Calculated properties

Q: What does r2SCAN give for substitutional tin on the lanthanum site (Sn_La) in A-La2O3 (charge state +1, at the O site coordinated by 4 La at 2.37–2.45 Å) (remark: such values missed their lab check, which had only other elements)?
A: The initial-state La 3d binding-energy shift from the perfect crystal (mean over 3 atoms 2.6 Å from the defect's centre) is 0.08 eV, the initial-state La 3d binding-energy shift from the perfect crystal (one atom 4.2 Å from the defect's centre) is 0.04 eV, the initial-state La 3d binding-energy shift from the perfect crystal (mean over 2 atoms 4.3 Å from the defect's centre) is 0.29 eV and the initial-state La 3d binding-energy shift from the perfect crystal (one atom 5.4 Å from the defect's centre) is -0.13 eV.